Calculated properties

O interstitial in an amorphous Ga-Zn mixed oxide (Ga:Zn = 1:5 by moles of metal), Fermi level at the CBM, chemical potential set by ½O₂, site forming a peroxide-type O–O dimer in the 0 charge state, with Zn neighbors at 1.99 and 2.02 Å from one atom and 2.05 and 2.12 Å from the other
functional: r2SCAN
remark: a learned potential made the glass; not checked against measurements, and a related check on crystals missed; a single hole may be bound too weakly; one site in one model
formation energy of the defect in the -1 charge state: -0.75 eV

interstitial H near the interface of Si₃N₄ on the polar faces of Al₀.₂₅Ga₀.₇₅N, 1.2 Å into the Al0.25Ga0.75N from interface 1, the metal face, (0001), of Al0.25Ga0.75N against Si3N4, bonded to 1 N at charge +1, bonded to 2 Al + 1 Ga at charge -1, Fermi level at the VBM of Al0.25Ga0.75N, against H2 molecules
functional: HISS
remark: one site in one model; the H stays a proton, with its electrons on the stack's own atoms; not checked against measurements
formation energy, charge state 0: 2.68 eV

missing O atom near the interface of Al₂O₃ on In₀.₅Ga₀.₅As(001) terminated by cations, 0.0 Å into the amorphous Al2O3 from interface 2, the lower cation-terminated (001) face of In0.5Ga0.5As against Al2O3, at a site bonded to 1 Al + 1 Ga + 1 In, Fermi level at the VBM of In0.5Ga0.5As, against O2 molecules
functional: HISS
remark: one site in one model; not converged with the cell's size; not checked against measurements
formation energy, charge state 0: 3.43 eV

interstitial oxygen in amorphous Ga₂O₃, Fermi level at the CBM, chemical potential set by ½O₂, site forming a peroxide-type O–O dimer in the 0 charge state, with Ga neighbors at 1.93 and 1.96 Å from one atom and 2.03 and 2.12 Å from the other
functional: r2SCAN
remark: a learned potential made the glass; not checked against measurements, and a related check on crystals missed; one site in one model
formation energy of the defect in the 0 charge state: 1.16 eV
formation energy of the defect in the -2 charge state: -1.98 eV

CH₂NCH₂/Ir(111)
functional: RPBE//rev-vdW-DF2
remark: the same calculation in rev-vdW-DF2 missed its lab check
formation energy (gas-phase references: CH₄, NH₃, H₂): 3.16 eV

AlCl₂/Mo(111)
functional: RPBE//rev-vdW-DF2
remark: the same calculation in rev-vdW-DF2 missed its lab check
formation energy with Al(s), HCl(g) and H₂(g) as reference states: -4.20 eV

one absorbed water molecule (undissociated or split into a hydroxyl pair) in an amorphous oxide with cation ratio In:Ga:Zn = 1:1:2, at a site beside a void where it rests at charge 0 as two hydroxyls, with O bonded to Ga at 1.85 Å, Zn at 2.07 Å, and O bonded to Zn at 2.03 Å, In at 2.19 Å, Zn at 2.44 Å, Fermi level at the conduction band minimum, against water vapour
functional: HISS
remark: a learned potential made the glass; not checked against measurements, and a related check on crystals missed; without dispersion; one site in one model
formation energy of the defect in the 0 charge state: -1.07 eV

TiI₂/γ-TiAl(110) (Al-terminated)
functional: RPBE//rev-vdW-DF2
remark: the same calculation in rev-vdW-DF2 missed its lab check; may include the slab's own magnetism
formation energy with Ti(s), HI(g) and H₂(g) as reference states: -3.28 eV

missing N atom near the interface of a Si₂N₂O film on Si(001), 2.6 Å into the amorphous Si₂N₂O from interface 2, site bonded to 3 Si, EF at the VBM of Si, vs. N₂ molecules
functional: HSE06
remark: one site in one model; the defect moves or rebonds away from this site; not checked against measurements
formation energy, charge state +1: 2.55 eV

SiCl₂CH₃ adspecies on the Si termination of tetragonal MoSi₂(112)
functional: rev-vdW-DF2
remark: this method missed its lab check; some starts fell apart, so it may be short-lived
formation energy referenced to gas-phase CH₄, SiH₄, HCl and H₂: -2.58 eV

Ru(CH₂CHCH₂)(CH₂CCH₂)/Ru(0001)
functional: optB88-vdW//rev-vdW-DF2
remark: the same calculation in rev-vdW-DF2 missed its lab check
formation energy with Ru(s), CH₄(g) and H₂(g) as reference states: 5.14 eV

interstitial O in amorphous In-Ga oxide (In:Ga = 2:1), at a site where it rests at charge 0 as a peroxide ion, with O bonded to Ga at 2.07 Å, In at 2.31 Å, In at 2.55 Å, and O bonded to In at 2.14 Å, In at 2.19 Å, Fermi level at the conduction band minimum, against ½O2
functional: r2SCAN
remark: a learned potential made the glass; not checked against measurements, and a related check on crystals missed; a single hole may be bound too weakly; one site in one model
formation energy of the defect in the -1 charge state: 0.58 eV

a-In-Ga-Zn-O (In:Ga:Zn = 1:3:6) containing an Cl_i defect, at a site where it rests at charge -1 as a chloride ion, with Cl bonded to Zn at 2.43 Å, Ga at 2.51 Å, Zn at 2.79 Å, Fermi level at the conduction band minimum, against ½Cl2
functional: r2SCAN
remark: a learned potential made the glass; not checked against measurements; one site in one model
formation energy of the defect in the -1 charge state: -1.06 eV

N on O's site in amorphous InGaZnO4 of low density (4.75 g/cm³), at an O site originally bonded to Zn at 1.95 Å, Zn at 2.00 Å, Zn at 2.05 Å, In at 2.06 Å, Fermi level at the conduction band minimum, against ½N2 and ½O2
functional: HSE06 (relaxed in HSE06)
remark: a learned potential made the glass; not checked against measurements, and a related check on crystals missed; one site in one model
formation energy of the defect in the +1 charge state: 5.59 eV
formation energy of the defect in the 0 charge state: 4.88 eV
formation energy of the defect in the -1 charge state: 4.01 eV

Ta(CH₃NCH₂)* on Si-terminated TaSi₂(101̄2)
functional: RPBE//rev-vdW-DF2
remark: the same calculation in rev-vdW-DF2 missed its lab check
formation energy relative to Ta(s), CH₄(g), NH₃(g) and H₂(g): 2.02 eV

Co(CH3)Cl adsorbed on Co(0001)
functional: rev-vdW-DF2
remark: this method missed its lab check
formation energy relative to Co(s), CH₄(g), HCl(g) and H₂(g): -0.14 eV

adsorbed Ta(NH₂)(HI) on ε-TaN(101̄1) (N termination)
functional: RPBE//rev-vdW-DF2
remark: the same calculation in rev-vdW-DF2 missed its lab check
formation energy relative to Ta(s), HI(g), NH₃(g) and H₂(g): -0.43 eV

AlH(N(CH3)3) adsorbed on Al/Ir-terminated IrAl(110)
functional: optB88-vdW//rev-vdW-DF2
remark: the same calculation in rev-vdW-DF2 missed its lab check; a bond is so stretched that an adsorbate may be little more than its pieces
formation energy relative to Al(s), CH₄(g), NH₃(g) and H₂(g): -0.16 eV

Ge vacancy near the interface of coherently strained Si₀.₅Ge₀.₅ on a Si(001) substrate, 7.8 Å into the Si0.5Ge0.5 from interface 1, at a site bonded to 2 Ge + 2 Si, Fermi level at the VBM of Si0.5Ge0.5, against Ge
functional: HSE06
remark: one site in one model; not checked against measurements
formation energy, charge state -2: 4.03 eV

substitutional N at the O site in amorphous In₂O₃, O site, host d(O–In) = 2.09, 2.14, 2.21, 2.27 Å, EF = E_CBM, μ = ½E(N₂) and ½E(O₂)
functional: r2SCAN
remark: a learned potential made the glass; not checked against measurements, and a related check on crystals missed; one site in one model
formation energy of the defect in the +1 charge state: 5.09 eV
formation energy of the defect in the -1 charge state: 4.74 eV

nitrogen vacancy near the Al₂O₃/GaN(0001) interface, 3.5 Å into the GaN from interface 2, the N face, (000-1), of GaN against Al2O3, at a site bonded to 4 Ga, Fermi level at the VBM of GaN, against N2 molecules
functional: r2SCAN
remark: one site in one model; not converged with the cell's size; not checked against measurements
formation energy, charge state +3: 1.45 eV

Cl_O defect in a-In-Ga-Zn-O with a cation ratio of In:Ga:Zn = 2:2:1, mean over sites, Fermi level at the conduction band minimum, against ½Cl₂ and ½O₂
functional: r2SCAN
remark: a learned potential made the glass; not checked against measurements; some of its traps are shallow in r2SCAN, and may ionise in a larger cell
formation energy of the defect in the -1 charge state: 3.35 eV

interstitial C atom close to the interface between SiO₂ and 4H-SiC(112̄0), 2.2 Å into the amorphous SiO2 from interface 1, bonded to 1 O + 1 Si at charge +2, bonded to 1 O + 2 Si at charge -2, Fermi level at the VBM of 4H-SiC, against graphite
functional: HISS
remark: one site in one model; includes a wider rearrangement of the stack; not converged with the cell's size; not checked against measurements
formation energy, charge state -2: 13.12 eV

interstitial O in amorphous In-Zn oxide (In:Zn = 1:2), at a site where it rests at charge 0 as a peroxide ion, with O bonded to Zn at 1.97 Å, In at 2.09 Å, and O bonded to Zn at 2.06 Å, Zn at 2.12 Å, Zn at 2.18 Å, Fermi level at the conduction band minimum, against ½O2
functional: HSE06 (relaxed in HSE06)
remark: a learned potential made the glass; not checked against measurements, and a related check on crystals missed; one site in one model
formation energy of the defect in the 0 charge state: 0.74 eV
formation energy of the defect in the -2 charge state: -0.14 eV

CH3CCCCH3 adsorbed on Al/Rh-terminated RhAl(110)
functional: RPBE//rev-vdW-DF2
remark: the same calculation in rev-vdW-DF2 missed its lab check
ΔEf [CH₄(g)/H₂(g) reference]: 6.97 eV

CNH adsorbed on Co/Si-terminated CoSi2(110)
functional: RPBE//rev-vdW-DF2
remark: the same calculation in rev-vdW-DF2 missed its lab check
formation energy (gas-phase references: CH₄, NH₃, H₂): 2.40 eV

CH3C(N)NC(CH2)CO adsorbed on Cu(111)
functional: rev-vdW-DF2
remark: this method missed its lab check
formation energy referenced to gas-phase CH₄, H₂O, NH₃ and H₂: 8.24 eV

CCHCHCC/Rh(211)
functional: optB88-vdW//rev-vdW-DF2
remark: the same calculation in rev-vdW-DF2 missed its lab check
ΔEf [CH₄(g)/H₂(g) reference]: 5.15 eV

SiH₂SiH₂ adsorbed on Ni-terminated δ-Ni₂Si(100) (axes b < a < c)
functional: RPBE//rev-vdW-DF2
remark: the same calculation in rev-vdW-DF2 missed its lab check
ΔEf [SiH₄(g)/H₂(g) reference]: -1.68 eV

CH₂CCHCCH₂(ads) on the mixed Ni–Si termination of NiSi(010) (unit cell edges b < a < c)
functional: optB88-vdW//rev-vdW-DF2
remark: the same calculation in rev-vdW-DF2 missed its lab check
ΔEf [CH₄(g)/H₂(g) reference]: 4.32 eV

interstitial H near the interface of pseudomorphic Al0.25Ga0.75As on GaAs(001), 5.6 Å into the Al0.25Ga0.75As from interface 1, bonded to 1 As + 1 Ga at charge +1, bonded to 1 Al at charge -1, Fermi level at the VBM of GaAs, against H2 molecules
functional: HISS
remark: one site in one model; not checked against measurements
formation energy, charge state +1: 0.67 eV
formation energy, charge state 0: 2.04 eV
formation energy, charge state -1: 2.46 eV

Al(CH3CH(CH2)CH3)(Me-amd) adsorbed on Al/Sc-terminated Al3Sc(111), Me-amd: N,N'-dimethylacetamidinate
functional: optB88-vdW//rev-vdW-DF2
remark: the same calculation in rev-vdW-DF2 missed its lab check
formation energy relative to Al(s), CH₄(g), NH₃(g) and H₂(g): 4.12 eV